r2SCAN shifted to the HSE06 gap run on LiAc4RhO8 (Cmmm) finished: real part of the refractive index for E ∥ a at 589 nm = 2.26, index of refraction along b at a wavelength of 589 nm = 2.09, n_c(589 nm) = 2.32
r2SCAN+U shifted to the HSE06 gap run on Ba2Mn(BO3)2 (R-3m) finished: n(E ⊥ c) at 589 nm = 1.87, n_c(589 nm) = 1.78
r2SCAN+U shifted to the HSE06 gap run on YCoF5 (C2/c) finished: index of refraction along b at a wavelength of 589 nm = 1.47, n_c(589 nm) = 1.47, n(589 nm) for E ⊥ bc = 1.50
r2SCAN+U shifted to the HSE06 gap run on Mg2FeTa2O8 (C2/c) finished: index of refraction along b at a wavelength of 589 nm = 2.04, real part of the refractive index at 589 nm with the electric field 36° off the a axis = 2.05, refractive index at 589 nm at 37° to the c axis = 2.10
r2SCAN+rVV10 shifted to the HSE06 gap run on C14H19NO3 (P2_1) finished: index of refraction along b at a wavelength of 589 nm = 1.61, index of refraction at 589 nm approximately perpendicular to the bc-plane = 1.68, refractive index at 589 nm at 7° to the c axis = 1.75
r2SCAN+rVV10 shifted to the HSE06 gap run on C16H8Ag2F6N2O4 (C2/c) finished: refractive index at 589 nm at 30° to the c axis = 1.71, real part of the refractive index at 589 nm with the electric field 11° off the a axis = 2.07, index of refraction along b at a wavelength of 589 nm = 2.17
r2SCAN+U shifted to the HSE06 gap run on Rb3NiPu2O9 (P-3m1) finished: n(E ⊥ c) at 589 nm = 2.95, n_c(589 nm) = 2.97
r2SCAN shifted to the HSE06 gap run on Ba2Cu2GaF12 (P-1) finished: index of refraction at 56° to the b-axis for a wavelength of 589 nm = 1.38, real part of the refractive index at 589 nm with the electric field 15° off the a axis = 1.66, refractive index at 589 nm at 33° to the c axis = 1.73
r2SCAN shifted to the HSE06 gap run on TlCrPa2O8 (Cmmm) finished: real part of the refractive index for E ∥ a at 589 nm = 2.22, index of refraction along b at a wavelength of 589 nm = 2.12, n_c(589 nm) = 2.31
r2SCAN+rVV10 shifted to the HSE06 gap run on CdGa2Po4 (I-4) finished: n(E ⊥ c) at 589 nm = 4.41, n_c(589 nm) = 4.44
r2SCAN shifted to the HSE06 gap run on CaY2HfO6 (R3) finished: n(E ⊥ c) at 589 nm = 1.95, n_c(589 nm) = 1.91
r2SCAN+rVV10 shifted to the HSE06 gap run on Rb2PbSn2S4 (C2/m) finished: real part of the refractive index at 589 nm with the electric field 54° off the a axis = 2.65, refractive index at 589 nm at 25° to the c axis = 2.76, index of refraction along b at a wavelength of 589 nm = 4.09
r2SCAN+rVV10 shifted to the HSE06 gap run on C11H10BrNO2 (P2_1) finished: real part of the refractive index at 589 nm with the electric field 43° off the a axis = 1.62, index of refraction along b at a wavelength of 589 nm = 1.92, refractive index at 589 nm at 43° to the c axis = 1.98
r2SCAN+rVV10 shifted to the HSE06 gap run on CsNaPtP2 (Cmcm) finished: real part of the refractive index for E ∥ a at 589 nm = 3.25, index of refraction along b at a wavelength of 589 nm = 4.29, n_c(589 nm) = 4.12
r2SCAN shifted to the HSE06 gap run on Li3ReH8 (I-42m) finished: n(E ⊥ c) at 589 nm = 2.04, n_c(589 nm) = 2.07
r2SCAN+rVV10 shifted to the HSE06 gap run on C4H7O3N (Pc) finished: real part of the refractive index at 589 nm with the electric field 21° off the a axis = 1.51, index of refraction along b at a wavelength of 589 nm = 1.54, refractive index at 589 nm at 22° to the c axis = 1.65
r2SCAN shifted to the HSE06 gap + SOC run on KBiSe2 (R-3m) finished: n(E ⊥ c) at 589 nm = 3.92, n_c(589 nm) = 3.26
r2SCAN shifted to the HSE06 gap run on Zr2Pt2AlSb (I-42d) finished: n(E ⊥ c) at 589 nm = 5.20, n_c(589 nm) = 5.27
r2SCAN+rVV10 shifted to the HSE06 gap run on Ta3SI7 (P3m1) finished: n(E ⊥ c) at 589 nm = 2.96, n_c(589 nm) = 2.44
r2SCAN+rVV10 shifted to the HSE06 gap run on KLiOsBr6 (P-31c) finished: n(E ⊥ c) at 589 nm = 1.91, n_c(589 nm) = 1.97
r2SCAN+U shifted to the HSE06 gap run on La2NiRuO6 (P21/c) finished: refractive index at 589 nm at 15° to the c axis = 2.27, real part of the refractive index at 589 nm with the electric field 20° off the a axis = 2.52, index of refraction along b at a wavelength of 589 nm = 3.26
r2SCAN shifted to the HSE06 gap run on SrRh2O4 (Pnma) finished: real part of the refractive index for E ∥ a at 589 nm = 2.71, index of refraction along b at a wavelength of 589 nm = 2.78, n_c(589 nm) = 2.73
r2SCAN+rVV10 shifted to the HSE06 gap run on Bi2InSe4Cl (C2/m) finished: real part of the refractive index at 589 nm with the electric field 56° off the a axis = 3.83, refractive index at 589 nm at 29° to the c axis = 4.03, index of refraction along b at a wavelength of 589 nm = 4.10
r2SCAN+rVV10 shifted to the HSE06 gap run on Hg3Sb2Br2 (P-1) finished: index of refraction at 3° to the b-axis for a wavelength of 589 nm = 3.09, real part of the refractive index at 589 nm with the electric field 45° off the a axis = 3.37, refractive index at 589 nm at 33° to the c axis = 3.70